Compound & Space group & System & Method & Remark & Magnetic moment per atom [μ_B/atom] \\
\hline
Co$_{3}$Mn(0001) surface & R$\bar{3}$m, #166 & d$_{slab}$ = 9.9 Å & GGA-PBEsol & doubtful: the cells may be in different spin or electronic states, so their differences needn't come from the stated change & 0.99 \\
Fe$_{3}$B (triiron boride) & Pnma, #62 & (010) face, d$_{slab}$ = 6.5 Å & DFT-LDA & - & 1.48 \\
O$_{5}$TiV$_{2}$(001) surface & Cmcm, #63 & d$_{slab}$ = 14.6 Å & HISS & - & 0.50 \\
VOF (vanadium(III) oxyfluoride) & P4$_{1}$2$_{1}$2, #92 & (001) face, d$_{slab}$ = 12.1 Å & HSE & - & 0.67 \\
Fe$_{5}$Sn(100) surface & C2/m, #12 & d$_{slab}$ = 14.3 Å & r²SCAN & - & 2.25 \\
Co$_{2}$PtSi$_{2}$(100) surface & P4/mbm, #127 & d$_{slab}$ = 9.9 Å & GGA-PBEsol & - & 0.11 \\
AsCrTi(10$\bar{1}$0) surface & P$\bar{6}$2m, #189 & d$_{slab}$ = 5.7 Å & GGA-PBEsol & - & 0.50 \\
GeMnRhTi(110) surface & F$\bar{4}$3m, #216 & d$_{slab}$ = 12.6 Å & GGA-PBEsol & - & 0.21 \\